First-principles data

Within r2SCAN+rVV10, a C atom (in C5H5; bonded to 2 C, and to Si of the surface) of reacted MgCp2 (turned into C10H10ClMg (with Cl from the slab, on Cl and Si)) on Si0.5Ge0.5(100)-(2×1) with the dangling bond of every dimer atom saturated by one Cl (coverage 0.82 × 10¹⁴ cm⁻²) (remark: one random arrangement of the alloy; other products may be lower) is found to have a min. C-C bond distance of 1.36 Å, a longest C-C bond distance of 1.50 Å, a length of the C-Si bond to the substrate of 1.84 Å and a perpendicular height above the outermost heavy atom of the adsorbate-free substrate of -0.3 Å.